Calculated properties

When Li6Cu4Zn4BeSi5S20 (space group I-4) is calculated with r2SCAN, the E_f is -1.0 eV/atom.
We ran r2SCAN+D4 on O13 S2 Te4 (space group Pm) and found that its crystallographic density D_x is 4.51 g/cm³ and its energy relative to the most stable decomposition products is 46 meV per atom.